Calculated properties

Q: What does PBEsol+D3 give for MgCaS2 in R-3m?
A: The formation enthalpy is -2.03 eV/atom.